Simulation summary

crystal  symmetry  method  remark  volume [Å³ per atom]
AlIn₂As₂Sb  Cm, no. 8  GGA-PBEsol  doubtful: it relaxed to a cell whose proportions differ from the given one's by over 8%  28.2